DFT results

## a-InGaZnO (In:Ga:Zn = 4:2:3), O atom (neighbours Ga at 1.93 Å (which has 3 O), In at 2.07 Å (4 O), In at 2.09 Å (5 O), Zn at 2.21 Å (5 O); 2.95 Å from the defect) at an O vacancy holding one H (charge +1; as H on metal; the missing O was bonded to 1 In, 1 Ga and 1 Zn; nearest metals Ga at 1.9 Å, Zn at 2.3 Å, In at 2.6 Å, Zn at 3.0 Å and In at 3.5 Å)
r2SCAN ΔSCF results
remark: not checked against measurements; a learned potential made the glass; without the cell's charged background, about 0.2 eV higher per unit of positive charge
core-electron binding energy shift ΔCEBE of O 1s from the O mean in the defect-free film: 0.49 eV

## a-InGaZnO (In:Ga:Zn = 5:1:3), O atom (neighbours In at 2.07 Å (which has 5 O), In at 2.09 Å (6 O), In at 2.20 Å (6 O); 3.6 Å from the defect) at an O vacancy (charge 0; the missing O was bonded to 2 In, 1 Ga and 1 Zn; nearest metals In at 1.6 Å, In at 2.0 Å, Zn at 2.5 Å, Ga at 2.8 Å and Zn at 3.6 Å)
HSE06 ΔSCF on r2SCAN geometries results
remark: not checked against measurements; a learned potential made the glass
core-electron binding energy shift ΔCEBE of O 1s from the O mean in the defect-free film: -0.39 eV

## InGaZnO₄ quenched into the amorphous state at 3 K ps⁻¹, O atom (of a hydroxyl; neighbours Ga at 1.85 Å (which has 4 O), Ga at 2.14 Å (5 O); H at 0.992 Å; 0.99 Å from the defect) at interstitial H (charge +1; as a hydroxyl; nearest metals Ga at 2.3 Å, Ga at 2.6 Å, In at 2.8 Å, In at 3.1 Å and In at 3.1 Å)
HSE06 ΔSCF on r2SCAN geometries results
remark: a learned potential made the glass; without the cell's charged background, about 0.2 eV higher per unit of positive charge
core-electron binding energy shift ΔCEBE of O 1s from the O mean in the defect-free film: 1.45 eV

## dimerized (100) face of Si₀.₅Ge₀.₅, each dimer carrying OH on its silicon atom and H on its germanium atom, with the OH groups zigzagging from side to side along the row, O atom (in C2H4O2; bonded to C, and to Si of the surface) of reacted acetic acid (inserted into a surface Ge-Si bond), coverage 0.82 × 10¹⁴ cm⁻²
r2SCAN ΔSCF on r2SCAN+rVV10 geometries results
remark: not checked against measurements; one random arrangement of the alloy; other products may be lower
chemical shift ΔEb of the oxygen 1s binding energy relative to oxygen bonded to carbon in AcOH vapour: -1.91 eV
initial-state contribution to the O 1s core-level shift relative to O bonded to C in gas-phase AcOH: 0.72 eV
final-state effect on the O 1s core-electron binding energy shift from O bonded to C in gaseous AcOH: -2.63 eV